DFT results

- ZnSn3Sb4 in R3m: r²SCAN+rVV10 ρ_calc 5.34 g/cm³